Q: What does DFT-PBE give for Co1 Cu2 Ti1(110) [Pmmm] (thickness t = 8.7 Å) (remark: doubtful)?
A: The work function is 4.4 eV.

Task: estimate the DFT (LDA) result for a slab model of the (110) surface of Au1 Ti1 (≈7 Å thick, Au → Pd substitution at the outermost Au sites) (remark: doubtful).
Answer: work function 3.9 eV

Q: What does DFT (LDA) give for Bi1 In1 Ir1(110) [F-43m] (thickness t = 11.4 Å)?
A: The work function is 4.6 eV.

Task: estimate the DFT-PBE result for the (010) surface of TiTaAl4 [Amm2] (7.9 Å film).
Answer: work function 4.3 eV

Task: estimate the DFT-HSE06 result for Mo1 Sn2(0001) [P6$_{2}$22] (thickness t = 9.9 Å).
Answer: work function 4.1 eV

Q: What does DFT-PBE give for Ca1 Mg1(11-20) [R-3m] (thickness t = 14.8 Å)?
A: The work function is 2.7 eV.

Task: estimate the DFT-PBE result for In1 Sn1(010) [C2/m] (thickness t = 8.5 Å).
Answer: work function 3.9 eV

Task: estimate the DFT-PBE result for the (010) surface of FeNiB2 [Pmn21] (5.1 Å film).
Answer: work function 4.1 eV

Q: What does DFT-PBE give for the (001) surface of MoPt2-type VPt2 [Immm] (16.8 Å film)?
A: The work function is 5.2 eV.

Q: What does r2SCAN+SOC give for N1 Nb1 Ta1(11-20) [P3m1] (thickness t = 4.6 Å)?
A: The work function is 3.5 eV.

Task: estimate the DFT (LDA) result for the (100) surface of Y2Sc2InN5 [C2/m] (19.1 Å film).
Answer: work function 3.6 eV

Task: estimate the DFT-r2SCAN result for the (001) surface of MnP-type NiSi [Pnma] (11.0 Å film).
Answer: work function 4.5 eV
In the lab, NiSi (Pnma) shows a work function of 4.84 eV.

Task: estimate the DFT-PBE result for Mo1 P2(010) [Cmc2$_{1}$] (thickness t = 11.1 Å).
Answer: work function 4.9 eV

Task: estimate the DFT-PBEsol result for Ge1 Ir1(010) [Pnma] (thickness t = 5.3 Å).
Answer: work function 4.9 eV

Q: What does DFT-PBEsol give for Mo1 N2 Ti1(10-10) [P-3m1] (thickness t = 7.4 Å)?
A: The work function is 4.3 eV.

Task: estimate the PBE+D3(BJ) result for a free-standing 2D crystal of Se1 Te3 W2 [Pm] (2-layer-thick film) (remark: doubtful).
Answer: work function 4.7 eV

Q: What does DFT-PBEsol give for Ge2 Hf1 Ni1(100) [Pmn2$_{1}$] (thickness t = 3.9 Å)?
A: The work function is 4.6 eV.

Task: estimate the DFT-PBEsol result for hexagonal close-packed Os(10-10) (thickness t = 9.4 Å).
Answer: work function 5.1 eV
As measured, it has a work function of 5.34 eV (single crystal, (10-10) face).

Q: What does revPBE give for CrB-type ZrNi(001) (thickness t = 8.1 Å)?
A: The work function is 3.1 eV.

Q: What does DFT-PBEsol give for C40 CrSi$_{2}$(0001) [P6$_{2}$22] (thickness t = 10.6 Å) (remark: doubtful)?
A: The work function is 4.3 eV.
In the lab, CrSi2 (C40, P6222) shows a work function of 3.9 eV.

Task: estimate the DFT-PBE result for Ga2 In2 Sr1(010) [Imm2] (thickness t = 4.9 Å).
Answer: work function 3.8 eV

Task: estimate the DFT-PBEsol result for Cu2Sb-type MnAlGe(100) (thickness t = 7.7 Å).
Answer: work function 4.6 eV

Q: What does DFT-PBEsol give for Ga2 La1(001) [Imma] (thickness t = 4.2 Å)?
A: The work function is 3.0 eV.

Task: estimate the DFT-PBE result for the (10-10) surface of MgAg [R-3m] (4.3 Å film).
Answer: work function 3.3 eV